Simulation summary

Calculations on a Sb_Ge center (next to 4 Ge) in ordered Si0.5Ge0.4Sn0.1 (space group Imm2) (1 out of 20) with PBE (remark: doubtful) yield an energy of substitution of 0.83 eV. With PET-OMat-S (machine-learned potential), we obtain for a Sb_S center in TaMoS2Se2 (space group P-6m2) (-3% biaxial strain in the (0001) plane (indexed on the ordered cell), 1 in 8) (remark: doubtful: it includes the strain energy of another functional's geometry) an energy of substitution of 1.89 eV. Calculations on a (001)-oriented film of LiI (≈15-Å-thick layer) with HSE06@PBE yield an ionization energy of 6.56 eV. Calculations on an Al_Ge center in GeS2 (space group Ibam) (1-in-12 doping, with -2.4% equibiaxial strain parallel to (001)) with rVV10 yield a unit cell dimension a of 5.658 Å, a length of lattice vector b of 8.782 Å, a unit-cell parameter c of 5.971 Å, a mean distance between the dopant and its 4 nearest neighbours of 2.284 Å and a per-atom volume change ΔV/V_0 of 0.162 %. Calculations on a Va_Ta⁰ center in TaMoSe4 (space group P-6m2) (24-atom supercell) with r²SCAN yield a density of states N(E) averaged over approximately E_F ± 0.4 eV of 0.281 states/eV per atom. With r²SCAN, we obtain for the (100) facet of γ-P3N5 (space group Imm2) (film thickness 6.5 Å) a work function of 6.76 eV. Calculations on ordered Cd0.75Zn0.25Cl2 (space group C2/m) with PBE+D3(BJ) yield a V/N of 24.3 A^3/atom. Calculations on W2Mo5 (space group R-3m) with PET-MAD-S 1.6 (machine-learned potential) yield a formation energy from the elements of 0.00 eV per atom. With PBE, we obtain for the (001) facet of TaW2 (space group Fmmm) (film thickness 6.8 Å) a work function of 4.86 eV. Calculations on a Mn_Al center (site 2 of 2) in InGa3Al2N6 (space group P3m1) (1 out of 6) with PBE yield a net spin magnetisation per cell of 4 μB and a max. atomic spin moment m_s of 3.755 μB. With PBEsol, we obtain for the (100) facet of Al2GaAs3 (space group I-4m2) (film thickness 4.0 Å) a γ_surf of 0.64 J m-2. With PBE, we obtain for the (110) surface of FeCo2Pd (space group P4mm) (5.6 Å film) an average nearest-neighbor distance ⟨d_NN⟩ of 2.450 Å, a film thickness (nucleus to nucleus) of 3.997 Å and a minimum interatomic distance of 2.339 Å.